Cs2NaMoBr6 (space group #225) was studied in r2SCAN+rVV10, where its heat of formation equals -1.54 eV per atom. KOH·H2O (space group #36) was studied in r2SCAN+rVV10, where its magnetic moment per atom equals 0.00 μ_B/atom. SrCo2TeO6 (space group R3) was studied in r2SCAN+U, where its heat of formation equals -1.70 eV per atom. BaGeCl6 (space group P63/m) was studied in DFT-HSE06, where its computed minimum direct band gap equals 3.40 eV.